Formula; Symmetry; System; Functional; Remark; Result; experiment
Cd₇S₄Te₃; R3m; -; DFT-HSE06; -; electron effective mass 0.14 electron masses; -
AlLaTe₂; Pm; -; DFT-HSE06; -; formation energy -1.25 eV per atom; -
HgZn4Te4S; I-4; -; PET-MAD-S 1.6 (machine-learned potential); -; formation energy -0.57 eV per atom; -
InGa2PSb2; I-4m2; -; r2SCAN+D3(BJ); doubtful: it includes the strain energy of another functional's geometry; formation energy -0.21 eV per atom; -
TaBiO₄; I4₁/amd; on the lattice of BiVO4; DFT-HSE06; -; calculated band gap 3.72 eV; unstrained TaBiO4 (phase not stated): band gap 2.6 eV
ordered Hf₀.₂₅Zr₀.₇₅Pd₂; Immm; -; DFT-PBEsol; -; volume 16.7 Å³ per atom; -
HgCs₂ClBr₃; Immm; +1% biaxial strain in the (100) plane; DFT (LDA); -; calculated smallest direct gap 1.917 eV; -
Ba₄B₂O₆BrCl; P3m1; -; DD-r2SCANH; -; calculated band gap 6.45 eV; -
Sc₂SbTe; R3̄m; -; DFT-HSE06; -; bulk modulus 69 GPa; -
Al3Ru2; P-3m1; -; DFT-r2SCAN; -; density of states within about 0.2 eV of the Fermi level 0.339 states/eV per atom; -
CuRhMo₂; Pmmm; on the lattice of Mo2RhPt; DFT-PBEsol; -; "density of states within about 0.2 eV of the Fermi level 0.692 states/eV per atom; mean Fermi velocity 4.405 10⁵ m/s; Drude plasma energy (mean over directions) 6.257 eV; resistivity times mean free path, ρλ (mean over directions) 7.718 10⁻¹⁶ Ω m²"; -
HgPtTi; P4/nmm; on the lattice of TiPtAu; DFT-PBEsol; without LO-TO splitting; highest zone-center phonon 299 cm⁻¹; -
BaSiF₆; R3̄m; +2% uniaxial strain along [0001]; DFT-HSE06; -; "calculated smallest direct gap 9.925 eV; energy relative to the unstrained cell 1.561 meV/atom; uniaxial stress, positive in tension 1.797 GPa"; -
LiScS₂; R3m; -; DFT-r2SCAN; -; calculated smallest direct gap 2.830 eV; -
Hg₃Sc₆CdMg₂; Cmmm; -; DFT-r2SCAN; -; volume 21.9 Å³ per atom; -
MgHfPd2; Fm-3m; -; SevenNet-0 (machine-learned potential); without LO-TO splitting; highest zone-center phonon 238 cm⁻¹; -
double perovskite AlLiK₂H₆; -; +1.6% biaxial strain in the (001) plane, other dimensions held; DFT-PBEsol; -; calculated smallest direct gap 2.739 eV; -
ordered Ge₀.₂₅Si₀.₇₅; Cmcm; -; DFT-r2SCAN; -; "shear modulus (Hill average) 66.34 GPa; Young's modulus (Hill average) 160.1 GPa; Poisson's ratio (Hill average) 0.207; Vickers hardness (empirical estimate) 10.02 GPa; longitudinal speed of sound in a polycrystal 7.551 km/s"; -
IrAl5; Pmmm; +1.6% biaxial strain in the (010) plane; MGGAC; -; density of states within about 0.2 eV of the Fermi level 0.335 states/eV per atom; -
ordered Sn₀.₅Ge₂.₅Pb; R3m; -; PET-MAD-S 1.6 (machine-learned potential); without LO-TO splitting; highest zone-center phonon 272 cm⁻¹; -
HgBe₃Te₄; P4̄3m; -1.5% biaxial strain in the (110) plane; DFT-r2SCAN; doubtful; "mean electronic relative permittivity 8.209; long-wavelength refractive index (mean over directions) 2.865"; -
SnCd₂GeP₄; I4̄; -; DFT-PBEsol; without LO-TO splitting; highest zone-center phonon 361 cm⁻¹; -
AuCrZr₂; Fm3̄m; on the lattice of Zr2MoAu; DFT-HSE06; doubtful; lowest optical phonon at the zone centre (negative if imaginary) 72.51 cm⁻¹; -
TaLi₃O₄; C2/m; +1% biaxial strain in the (001) plane; DFT-r2SCAN; -; "longest distance from O to its first shell of neighbours 2.419 Å; strain normal to the (001) plane -0.460 %"; -